r2SCAN on HSE06 geometries gives Hg on Ga's site in wurtzite GaN [P63mc] (charge +1, spin 1, about Cs symmetry, nucleus: N with 3 Ga at 1.95 to 1.96 Å and 1 Hg at 2.29 Å, with the most spin, mean of 2 alike) (remark: in a test radical the isotropic part was over 25% off the all-electron value) a ¹⁴N isotropic hyperfine coupling constant of 15.6 MHz and a nitrogen-14 anisotropic hyperfine parameter (A∥ − a)/2 of 10.3 MHz.

DD-PBE0 on HSE06 geometries predicts that Co on Al's site in wurtzite AlN [P63mc] (charge -2, spin 1, about C1 symmetry, nucleus: N with 3 Al at 1.81 Å and 1 Co at 2.14 Å, 2.14 Å from the atom with the most spin) has a ¹⁴N isotropic hyperfine coupling constant of 2.36 MHz, a nitrogen-14 anisotropic hyperfine parameter (A∥ − a)/2 of 0.60 MHz, a quadrupolar coupling constant CQ for nitrogen-14 of 0.40 MHz and a Voronoi atomic spin population ρ of 0.002 electrons.

DFT-HSE06 gives Si on B's site next to a vacancy of N in BN [F-43m] (charge 0, spin 1, about C3v symmetry, nucleus: N with 4 B at 1.54 to 1.57 Å, 2.8 Å from the atom with the most spin, mean of 6 alike) a ¹⁴N isotropic hyperfine coupling constant of 5.71 MHz, a nitrogen-14 anisotropic hyperfine parameter (A∥ − a)/2 of 1.20 MHz, a Voronoi atomic spin population ρ of 0.041 electrons, an integrated s spin density inside the atomic PAW sphere of 0.004 electrons and a p-projected spin magnetization within the atom's PAW sphere of 0.024 electrons.